DFT results

At the HSE level, Hf₂Sn₂S₇Te in Cm, no. 8 (at 6 GPa) shows a calculated smallest direct gap of 0.565 eV. At the GGA-PBE level, Nb2CS in P63/mmc (on the lattice of Zr2CS) shows a density of states within about 0.2 eV of the Fermi level of 0.480 states/eV per atom. According to PBE0, Sn₃SiGe₄ in P3m1, no. 156 (-3.6% biaxial strain in the (11-20) plane, other dimensions held) (remark: doubtful: the step to a band edge, which was taken from another method's bands, may not hold here) has a calculated smallest direct gap of 0.784 eV. At the PET-OMAD-S (machine-learned potential) level, Hf₂ZrTiN₄ in P2/m, no. 10 shows a formation energy of -1.93 eV per atom. At the GW (G0W0 from PBE) level, lithium hexafluoroarsenate in R-3, no. 148 shows a calculated smallest direct gap of 9.970 eV. At the r²SCAN+D3(BJ) level, SnSTe in P3m1 shows a volume of 27.3 Å³ per atom. At the GGA-PBE level, Li₃ScF₂Cl₄ in I4/mmm, no. 139 shows a formation energy of -2.36 eV per atom. At the PET-OMAD-S (machine-learned potential) level, In₄AlSbAs₆ in C222, no. 21 shows a formation energy of -0.10 eV per atom.